Within r²SCAN+rVV10, Mn₂CoS₂O₄ [Cm] ([010] axis strained uniaxially by +0.8%) is found to have a longest Co bond length in the first coordination shell of 1.903 Å and an average transverse strain of -0.248 %.

Co₅Cu [P2/m] (+1.5% (010) biaxial strain) was studied in DFT-PBEsol, where its longest Co bond length in the first coordination shell equals 2.521 Å and its relative change in the (010) interplanar spacing equals -1.006 %.

CoNiSi2 [Pmn21] was studied in DFT-r2SCAN, where its longest Co bond length in the first coordination shell equals 2.354 Å.

Fe2CoNi5 [Pmmm] (-2.4% uniaxial strain along [001]) was studied in DFT-PBEsol, where its longest Co bond length in the first coordination shell equals 2.495 Å and its average transverse strain equals 0.928 %.

ScCoTiSi₂ [C2/m] (+1% (100) biaxial strain) was studied in DFT-r2SCAN, where its longest Co bond length in the first coordination shell equals 2.348 Å and its relative change in the (100) interplanar spacing equals -0.670 %.

Within DFT-PBEsol, Ti2Mo5Co [Pmmm] (+2% uniaxial strain along [100]) is found to have a longest Co bond length in the first coordination shell of 3.174 Å and an average transverse strain of -0.593 %.

Co2NiCu [P21/m] (-3% uniaxial strain along [100]) was studied in DFT-PBEsol, where its longest Co bond length in the first coordination shell equals 2.502 Å and its average transverse strain equals 1.011 %.

CoPtGeSi [Pmc21] was studied in DFT-r2SCAN, where its longest Co bond length in the first coordination shell equals 2.924 Å.